Simulation summary

* BrI4Rb5 (space group I4/mmm): DFT-HSE06 calculated electronic band gap 4.80 eV